| compound | space group | system | functional | computed lowest direct bandgap [eV] |
|---|---|---|---|---|
| BaAg$_2$SnSe$_4$ | No. 23 | -3% axial strain in the [001] direction | PBE0 | 1.698 |
| α-LiSiNO | - | -3.6% [010] uniaxial strain, lateral dimensions fixed | HSE06@PBE | 7.229 |